{"formula": "AuCu2SiS4", "sg": "No. 121", "xc": "DFT-HSE06", "computed band gap [eV]": 0.0}
{"formula": "CsRbV2N4", "sg": "No. 216", "xc": "DFT (LDA)", "volume [Å³/atom]": 17}
{"formula": "MgAl2TiO6", "sg": "No. 146", "case": "substitutional phosphorus on the oxygen site (P_O) (site 1 of 2), 1 in every 24 substituted", "xc": "DFT-HSE06", "computed widest gap near the Fermi level [eV]": 2.134, "computed gap between filled and empty levels [eV]": 2.134, "net spin moment of the cell [μB]": 1, "largest spin moment on one atom [μB]": 0.426}
{"formula": "Mg2NiO3", "sg": "No. 164", "case": "(11-20) surface plane, 7.5 Å thin film", "xc": "rigid-ion Morse (force field)", "surface energy [J/m2]": 2.0}
{"formula": "Y3PS2", "sg": "No. 164", "case": "(11-20) surface plane, 7.8 Å thin film", "xc": "BEEF-vdW", "work function [eV]": 3.3}
{"formula": "Ta6RhPt5", "sg": "No. 71", "case": "(001) surface plane, 11.8 Å thin film", "xc": "DFT-r2SCAN", "mean distance to the nearest neighbour [Å]": 2.772, "distance between the film's outermost nuclei [Å]": 9.903, "shortest distance between two atoms [Å]": 2.741}
{"formula": "Ba4MgCuGe4O14", "sg": "P-4", "xc": "DFT-PBEsol", "net moment [μB/atom]": 0.0}
{"formula": "V5Cr", "sg": "No. 65", "case": "(100) surface plane, 8.3 Å thin film", "xc": "DFT-HSE06", "remark": "doubtful: it includes the strain energy of another functional's geometry", "surface energy [J/m2]": 2.8}
{"formula": "Cs2CaCd2S4", "sg": "No. 12", "case": "(010) surface plane, 6.3 Å thin film", "xc": "DFT (LDA)", "remark": "doubtful: the cell's symmetry or starting geometry may have kept it from a lower structure", "electron affinity [eV]": 2.9}
{"formula": "K2HgSnTe4", "sg": "No. 121", "xc": "DFT-r2SCAN", "energy of formation [eV/atom]": -0.7}
{"formula": "W2B", "sg": "No. 140", "case": "substitutional iron on the tungsten site (Fe_W), 6.25% Fe doping", "xc": "DFT-r2SCAN", "lattice constant a [Å]": 5.546, "lattice constant c [Å]": 4.725, "mean distance from the doped site to its 15 nearest neighbours [Å]": 2.730, "change in volume per atom [%]": -1.246}
{"formula": "FeRhSe2", "sg": "No. 115", "case": "substitutional tellurium on the selenium site (Te_Se), 6.25% Te doping", "xc": "PBEsol+DMFT", "largest lasting moment of a d shell in the paramagnet [μB]": 1.263, "largest instantaneous moment of a d shell [μB]": 2.273}
{"formula": "MgPb2Sn2Se5", "sg": "No. 44", "case": "(100) surface plane, 8.3 Å thin film", "xc": "DFT-r2SCAN", "electron affinity [eV]": 3.3}
{"formula": "CsLaTe2", "sg": "R-3m", "case": "(11-20) surface, 11.7 Å film", "xc": "DFT-r2SCAN", "surface energy [J/m2]": 0.4}
{"formula": "Ir8Pd", "sg": "No. 139", "case": "(100) surface plane, 8.1 Å thin film", "xc": "PBEsol+DMFT", "largest lasting moment of a d shell in the paramagnet [μB]": 0.030, "largest instantaneous moment of a d shell [μB]": 0.836, "mass enhancement of the quasiparticles": 1.005}
{"formula": "HfZr2CN2", "sg": "No. 139", "case": "substitutional phosphorus on the carbon site (P_C), 1 in every 5 substituted", "xc": "MACE-MPA-0 (machine-learned potential)", "substitution energy [eV]": 1.0}
{"formula": "orthorhombic YAlO3", "xc": "DFT-HSE06", "bulk modulus [GPa]": 210, "experiment": "bulk modulus = 192 GPa (GdFeO3-type perovskite, isothermal, from high-pressure compression)"}
{"formula": "TiTa2", "sg": "No. 139", "case": "substitutional hafnium on the tantalum site (Hf_Ta), 1 in every 18 substituted", "xc": "OFR2", "density of states within about 0.4 eV of the Fermi level [states/eV per atom]": 1.566}
{"formula": "MnCoNi2Al4", "sg": "No. 123", "xc": "PBEsol+DMFT", "largest lasting moment of a d shell in the paramagnet [μB]": 0.800, "largest instantaneous moment of a d shell [μB]": 1.951, "mass enhancement of the quasiparticles": 1.533}
{"formula": "MoRuGe", "case": "(11-20) surface slab, thickness: approx. 8 Å, indexing: ordered cell, substitution: Pd for outermost Ru", "xc": "DFT-HSE06", "computed band gap [eV]": 0.0}
{"formula": "CsKTe", "sg": "No. 129", "xc": "DFT-r2SCAN", "bulk modulus [GPa]": 13}
{"formula": "PbFCl-type NdSF", "case": "(001) surface plane, 20.4 Å thin film", "xc": "DFT-r2SCAN", "ionization energy [eV]": 6.7}
{"formula": "Hg2Zn2S3Se", "sg": "Cm", "case": "(010) surface, 8.0 Å film", "xc": "DFT-HSE06", "mean distance to the nearest neighbour [Å]": 2.362, "distance between the film's outermost nuclei [Å]": 6.622, "shortest distance between two atoms [Å]": 2.267}
{"formula": "rock salt PbPo", "case": "neutral oxygen in an interstitial position (O_i), in the polonium-rich limit, using a cell of 32 atoms", "xc": "r2SCAN+rVV10", "defect formation energy [eV]": -0.1}
{"formula": "AgBC4N4", "sg": "No. 215", "case": "substitutional platinum on the silver site (Pt_Ag), 1 in every 4 substituted", "xc": "HSEsol", "computed gap between filled and empty levels [eV]": 2.834, "net spin moment of the cell [μB]": 1, "largest spin moment on one atom [μB]": 0.665}
{"formula": "TiNb3CN3", "sg": "No. 160", "case": "(11-20) surface plane, 7.7 Å thin film", "xc": "SevenNet-0 (machine-learned potential)", "surface energy [J/m2]": 1.8}
{"formula": "ScAu3", "sg": "No. 59", "case": "(100) surface plane, 7.2 Å thin film", "xc": "DFT-HSE06", "computed band gap [eV]": 0.0}
{"formula": "CdZn6Se3Te4", "sg": "No. 160", "case": "neutral tellurium-on-selenium antisite defect (Te_Se) (site 1 of 3), 42-atom supercell, referenced to the pure elements", "xc": "PBEsol+D3(BJ)", "remark": "doubtful: it includes the strain energy of another functional's geometry", "defect formation energy [eV]": 0.2}
{"formula": "WSi2C3", "sg": "No. 44", "case": "(010) surface plane, 14.3 Å thin film", "xc": "r2SCAN+SOC", "work function [eV]": 5.3}
{"formula": "In2Ga2S3Se3", "sg": "C2", "case": "(100) surface, 9.5 Å film", "xc": "DFT-r2SCAN", "remark": "doubtful: it includes the strain energy of another functional's geometry", "surface energy [J/m2]": 0.3}
{"formula": "L12 TiPt3", "sg": "No. 221", "xc": "r2SCAN+SOC", "density of states within about 0.4 eV of the Fermi level [states/eV per atom]": 0.655}
{"formula": "Sc2Ge2Se5", "sg": "No. 8", "case": "(010) surface plane, 10.9 Å thin film", "xc": "DFT-HSE06", "surface energy [J/m2]": 0.2}